LDA on r²SCAN+rVV10 geometries run on free-standing slab model of the anatase (I41/amd) TiO₂ (100) surface containing 8 cation layers, 2×1 cell, with 2 × (O replaced by 2 F) on each face per 72 Å² cell (remark: not checked against measurements; these methods wrongly put other TiO2 phases below rutile) finished: energy relative to the bulk rutile (P42/mnm) phase and free HF and H2O at 0 K = 5.7 meV per cation, energy of the parent bulk crystal relative to bulk rutile (P42/mnm) = -35.8 meV per cation